Computed values

| formula | space group | system | theory | remark | work function [eV] |
|---|---|---|---|---|---|
| AlB2-type ScZn₂(112̄0) | - | 10.7 Å thick | HSE06 | - | 4.22 |
| Y₂IrNi(010) | Amm2, orthorhombic | 11.6 Å thick | PBEsol | - | 3.44 |
| Ni2SnSb | Pmmn | (001) surface, 13.5 Å film | r²SCAN | doubtful | 4.48 |
| NiCu(100) | Pnma, orthorhombic | 10.5 Å thick | vdW-DF2 | - | 5.20 |
| Y₄Al₂O(100) | I4/mmm, tetragonal | 4.5 Å thick | LDA | - | 2.96 |
| CaPtCuGa₂(100) | I4̄m2, tetragonal | 8.2 Å thick | HSE06 | - | 3.61 |
| Hf₂N(010) | Pnnm, orthorhombic | 5.4 Å thick | optB88-vdW | - | 3.68 |
| YRh₂B₂C(100) | I4/mmm, tetragonal | 3.7 Å thick | HISS+SOC | - | 4.08 |
| Mg₅La₄Y(110) | P4/mmm, tetragonal | 11.0 Å thick | r²SCAN | - | 3.15 |
| AlB₇N₄P₄ | Cm, monoclinic | 2D form, layer count 1 | r2SCAN+D4 | doubtful: the k-mesh, or the interpolation on it, may be too coarse | 5.22 |
| BaPd₂Ga(112̄0) | P6₃/mmc, hexagonal | 8.8 Å thick | HSE06 | - | 3.00 |
| RuB(010) | Immm, orthorhombic | 4.9 Å thick | vdW-DF3-opt2 | - | 5.72 |
| CmAs | - | (001) film, about 12 Å thick | PBEsol+SOC | - | 3.85 |
| NbMoN(112̄0) | P3m1, trigonal | 6.2 Å thick | WC | - | 3.37 |
| V₂MoO₆(001) | P4₂/mnm, tetragonal | 12.3 Å thick | PBEsol | doubtful | 4.38 |
| CN | - | slab model of the (010) surface, about 11 Å thick, with germanium in place of the outermost carbon | r²SCAN | - | 4.93 |